Simulation summary

We ran TASK on a (11-20)-oriented SrMgZn2 surface (R-3m) (4.6 Å thick film) and found that its DOS near E_F (about ±0.2 eV) is 0.843 states/eV per atom.

We ran HSE03 on a (110)-oriented La4Ag3Cu surface (P4/mmm) (13.1 Å thick film) and found that its workfunction is 2.86 eV.